DFT results

1. Fe in place of Ga at the 180° domain wall on (21-30) in wurtzite GaN, an IDB* with a kink every 2½ cells, whose step moves those kinks, charge 0, one defect per 87 Å² of wall: r²SCAN+rVV10 (remark: not checked against measurements) energy barrier for the domain wall to step through the defect in the easier direction 1.018 eV, activation energy of the single wall step that crosses the defect, taken in the harder direction 1.020 eV, overall DW propagation barrier across the defect site (easier direction) 1.219 eV, maximum cumulative energy rise as the domain wall passes the defect, harder direction 1.219 eV, activation energy for motion of an equal area of pristine domain wall 1.138 eV
2. Mg in place of Hf at the 180° domain wall on (010) in polar orthorhombic (Pca21) HfO2, with the tetragonal pattern kept and the polar layers in register, charge -2, defect at (0, 0, 0) of the non-polar parent's cell, one defect per 53 Å² of wall, wall moving with oxygen staying in its cation tetrahedron: r²SCAN on r²SCAN+rVV10 geometries (remark: not checked against measurements; uncorrected for its images' field, which can attract the wall) energy barrier for the domain wall to step through the defect in the easier direction 0.161 eV, activation energy of the single wall step that crosses the defect, taken in the harder direction 0.344 eV, overall DW propagation barrier across the defect site (easier direction) 0.440 eV, maximum cumulative energy rise as the domain wall passes the defect, harder direction 0.453 eV
3. Ca substituting for Zn at the 180° domain wall on (21-30) in wurtzite ZnO, IDB* model, kink interval 2½ cells, step mechanism: kink motion, charge: 0, wall area per defect: 89 Å²: LDA on r²SCAN+rVV10 geometries (remark: not checked against measurements) energy barrier for the domain wall to step through the defect in the easier direction 0.390 eV, activation energy of the single wall step that crosses the defect, taken in the harder direction 0.394 eV, overall DW propagation barrier across the defect site (easier direction) 0.639 eV, maximum cumulative energy rise as the domain wall passes the defect, harder direction 0.693 eV, activation energy for motion of an equal area of pristine domain wall 0.524 eV
4. t-PbTiO₃ with V_O at the 180° DW on (110), a and b fixed to the SrTiO₃ lattice, q = +2, defect site (0.5, 0.5, 0) in the paraelectric reference cell, 91 Å² of wall per defect: HSE06 on r²SCAN+rVV10 geometries (remark: not checked against measurements; uncorrected for its images' field, which can attract the wall; may not be converged with the cell's length) energy barrier for the domain wall to step through the defect in the easier direction 0.047 eV, activation energy of the single wall step that crosses the defect, taken in the harder direction 0.048 eV, overall DW propagation barrier across the defect site (easier direction) 0.729 eV, maximum cumulative energy rise as the domain wall passes the defect, harder direction 0.731 eV
5. Mg substituting for Ga at the 180° domain wall on (11-20) in wurtzite GaN, armchair inversion domain boundary, defect charge state -1, one defect per 114 Å² of wall area, wall kept planar as it moves: r²SCAN on r²SCAN+rVV10 geometries (remark: not checked against measurements; uncorrected for its images' field, which can attract the wall) energy barrier for the domain wall to step through the defect in the easier direction 2.185 eV, activation energy of the single wall step that crosses the defect, taken in the harder direction 2.185 eV, overall DW propagation barrier across the defect site (easier direction) 2.298 eV, maximum cumulative energy rise as the domain wall passes the defect, harder direction 2.298 eV
6. yttrium substituted on the hafnium site at the 180° domain wall on (010) in ferroelectric Pca2_1 HfO₂, with the tetragonal pattern reversed and the polar layers in register, which is locally Pbca, at -2% biaxial strain across the polar axis, charge -1, defect at (0, 0, 0) of the non-polar parent's cell, one defect per 52 Å² of wall, wall moving with oxygen crossing the cation plane: LDA on r²SCAN+rVV10 geometries (remark: not checked against measurements; uncorrected for its images' field, which can attract the wall) energy barrier for the domain wall to step through the defect in the easier direction 0.819 eV, activation energy of the single wall step that crosses the defect, taken in the harder direction 0.884 eV, overall DW propagation barrier across the defect site (easier direction) 0.879 eV, maximum cumulative energy rise as the domain wall passes the defect, harder direction 0.912 eV